At the PBEsol level, zinc-blende mercury(II) selenide (F-43m, #216) (under an applied pressure of 2 GPa) shows a theoretical energy band gap of 0.00 eV. Experimentally, HgSe (F-43m) at ambient pressure has a band gap of 0.0 eV (zero-gap material).